DFT results

Task: estimate the GGA-PBEsol result for the monoclinic Sm3SbO3 (100) surface (C2/m, monoclinic) (11.9 Å slab).
Answer: mean distance to the nearest neighbour 2.392 Å, distance between the film's outermost nuclei 10.20 Å and shortest distance between two atoms 2.211 Å

Task: estimate the GW (G0W0 from r2SCAN) result for an As atom occupying a Se lattice site (4-fold site) in monoclinic Y2CaSe4 (P2/m, monoclinic) (on 1 of 16 sublattice sites).
Answer: theoretical widest gap near the Fermi level 1.224 eV and theoretical gap between filled and empty levels 1.224 eV

Q: What does HSE06 give for the cubic GaFe2Mn (110) surface (Fm-3m, cubic) (4.0 Å slab) (remark: not the ground state)?
A: The net moment is 2.34 μB/atom.

Q: What does HISS give for tetragonal AlFeLa2O6 (I4/m, tetragonal) (remark: not the ground state; doubtful)?
A: The mean electron mass is 2.31 m_e.

Q: What does HSE06 give for the rhombohedral ZnPdSr2 (11-20) surface (R3m, rhombohedral) (8.8 Å slab)?
A: The density of states within about 0.2 eV of the Fermi level is 0.457 states/eV per atom.

Task: estimate the GGA-PBEsol result for a Se atom occupying an As lattice site (site 3 of 4) in rhombohedral Al4InPAs4 (R3m, rhombohedral) (on 1 of 16 sublattice sites).
Answer: substitution energy 0.24 eV

Task: estimate the HSE03 result for the tetragonal U3Si (101) surface (I4/mcm, tetragonal) (9.7 Å slab).
Answer: work function 3.47 eV

Task: estimate the PET-OMat-S (machine-learned potential) result for rhombohedral Zn2PdMg4 (R-3m, rhombohedral).
Answer: energy of formation -0.25 eV/atom

Task: estimate the TM result for tetragonal NbZrN (P4/nmm, tetragonal) (remark: doubtful: it includes the strain energy of another functional's geometry).
Answer: energy of formation -1.22 eV/atom

Task: estimate the HSE06 result for a (100) film of VLaO3 (ca. 8 Å thick, outermost oxygen exchanged for selenium) (remark: doubtful).
Answer: electron affinity 4.79 eV

Q: What does HSE06 give for a Ge atom occupying a Ga lattice site (site 1 of 3) in tetragonal Ga4ZnAu3La2 (P-4m2, tetragonal) (on 1 of 16 sublattice sites)?
A: The substitution energy is 0.33 eV.

Task: estimate the vdW-DF3-opt2 result for tetragonal Au2Y (I4/mmm, tetragonal).
Answer: density of states within about 0.2 eV of the Fermi level 0.376 states/eV per atom and mean Fermi velocity 6.371 10⁵ m/s

Q: What does HSE06 give for neutral interstitial C in trigonal V2Ta2CN3 (P3m1, trigonal) (periodic cell with 32 atoms)?
A: The density of states within about 0.4 eV of the Fermi level is 0.362 states/eV per atom.

Q: What does GGA-PBEsol give for tetragonal CdRb2F2Cl2 (I4/mmm, tetragonal)?
A: The hole mass (harmonic mean over directions) is 3.567 m_e, the shear modulus (Hill average) is 12.38 GPa, the Young's modulus (Hill average) is 32.21 GPa, the elastic constant C11 is 58.20 GPa and the elastic constant C12 is 25.55 GPa.

Task: estimate the LDA result for the (11-20) surface of NaIBr2 (P63/mmc) (11.5 Å film).
Answer: ionization energy 5.91 eV

Q: What does HSE03 give for Ag substituting for Mg (site 4 of 7) in Mg14YSn (Amm2) (1 in 42)?
A: The density of states within about 0.4 eV of the Fermi level is 0.413 states/eV per atom.